Simulation summary

Po (space group R-3m), (10-11) surface, 13.1 Å film by HSE12 (remark: doubtful: it includes the strain energy of another functional's geometry) -> surface energy 0.22 J m⁻²
rhombohedral PtBa2 (space group R-3m, no. 166), (11-20) surface plane, 6.8 Å film by r²SCAN+SOC -> surface energy 0.53 J m⁻²
rhombohedral GaAg2Ca (space group R-3m, no. 166), (11-20) surface plane, 11.3 Å film by DFT (PBEsol) -> surface energy 1.00 J m⁻²
orthorhombic Ag3TeSe4 (space group Pmn2_1, no. 31), (1 1 0) surface plane, 11.0 Å film by mBEEF (remark: doubtful: it includes the strain energy of another functional's geometry) -> surface energy 0.04 J m⁻²
trigonal Zn3NiRh2 (space group P-3m1, no. 164), (10-10) surface plane, 3.6 Å film by HSE06 hybrid DFT (remark: doubtful: it includes the strain energy of another functional's geometry) -> surface energy 1.95 J m⁻²
monoclinic MgSiPAs (space group Cc, no. 9), (0 1 0) surface plane, 12.4 Å film by SCAN (remark: doubtful: it includes the strain energy of another functional's geometry) -> surface energy 0.86 J m⁻²
cubic AlIrMn2 (space group F-43m, no. 216), (1 1 0) surface plane, 8.3 Å film by SCAN+rVV10 (remark: doubtful: it includes the strain energy of another functional's geometry) -> surface energy 2.02 J m⁻²
CsRb4Br5 (space group I4/mmm), (110) surface, 13.9 Å film by r²SCAN+SOC (remark: doubtful: it includes the strain energy of another functional's geometry) -> surface energy 0.11 J m⁻²